Calculated properties

Formula	Symmetry	Case	measured	Theory	E<sub>f</sub> [eV atom⁻¹]
Ta<sub>3</sub>Ti<sub>2</sub>C<sub>3</sub>N<sub>2</sub>	I4/mmm	-	-	r2SCAN	-1.15
RuNi<sub>3</sub>Li<sub>2</sub>O<sub>8</sub>	R-3	-	-	r2SCAN	-1.37
AlKH<sub>4</sub>	I4<sub>1</sub>/amd	-	AlKH4 (Pnma): formation enthalpy = -183.7 kJ/mol (single crystal, 298 K)	r2SCAN	-0.25
Cu<sub>2</sub>S	P2<sub>1</sub>/c	-	formation enthalpy = -19 kcal/mol, or -0.275 eV/atom (crystalline, from alpha sulfur)	r2SCAN+rVV10	-0.16
HfLi<sub>2</sub>I<sub>6</sub>	R3	-	-	r2SCAN+rVV10	-1.17
V<sub>3</sub>Li<sub>5</sub>O<sub>8</sub>	C2/c	-	-	r2SCAN+U	-2.46
KSbP<sub>2</sub>O<sub>8</sub>	R-3	-	-	r2SCAN	-2.17
PrSeS	P2<sub>1</sub>/c	-	-	r2SCAN	-1.93
PtLi<sub>2</sub>O<sub>3</sub>	C2/m	NSP calculation	-	r2SCAN	-1.50
VI2	Fd-3m	-	VI2 (P-3m1): formation enthalpy = -256.1 kJ/mol (298.15 K)	r2SCAN	-0.86
RuEuSi	P4/nmm	-	-	r2SCAN	-0.73
MnNi<sub>2</sub>F<sub>6</sub>	P4<sub>2</sub>/mnm	-	-	r2SCAN+U+rVV10	-2.51
CuFeO(AsO4)	C2/c	-	-	r2SCAN+U	-1.34
Li2NiSn	F-43m	-	-	r2SCAN	-0.32
CuRhBa<sub>2</sub>As<sub>2</sub>	Pmmn	-	-	r2SCAN	-0.89
Cu<sub>3</sub>Ni<sub>3</sub>Co<sub>8</sub>	R-3m	-	-	r2SCAN	0.02
CoNaKN	Pmmm	-	-	r2SCAN	-0.07
TlLa<sub>3</sub>As	Cmcm	-	-	r2SCAN	-0.94
tetragonal Cs₂ZnSiTe₄	I4̄2m	-	-	r2SCAN	-0.76
Rh<sub>2</sub>PtO<sub>4</sub>	P2/m	-	-	r2SCAN+rVV10	-0.76
RbAu3S2	P-3m1	-	-	r2SCAN	-0.53
Co<sub>3</sub>Fe<sub>3</sub>Si<sub>2</sub>	R3m	-	-	r2SCAN	-0.38
CuTi<sub>2</sub>H<sub>2</sub>	I4/mmm	-	-	rev-vdW-DF2	-0.32
LiBH<sub>4</sub>	Cmc2<sub>1</sub>	-	LiBH4 (Pnma): formation enthalpy = -184.7 kJ/mol, or -0.319 eV/atom (298 K)	r2SCAN	-0.34
ordered Ac<sub>2</sub>Te<sub>2.5</sub>S<sub>0.5</sub>	P2<sub>1</sub>/m	-	-	r2SCAN+rVV10	-2.00
VOCl<sub>2</sub>	C2/c	-	VOCl2 (Immm): formation enthalpy = -165 kcal/mol (298 K)	r2SCAN+rVV10	-1.99
Al<sub>3</sub>Pt<sub>2</sub>Ac	C2/m	-	-	r2SCAN	-1.07
Bi<sub>2</sub>AuLa	P4/nmm	-	-	r2SCAN+rVV10	-0.73
UAsP	P4/nmm	-	-	r2SCAN	-0.96
VTiSb	P4/nmm	-	-	r2SCAN	-0.40
Fe<sub>4</sub>LaAs<sub>2</sub>	P4<sub>2</sub>/mnm	-	-	r2SCAN	-0.42
VCeB<sub>4</sub>	P6/mmm	-	-	r2SCAN	-0.66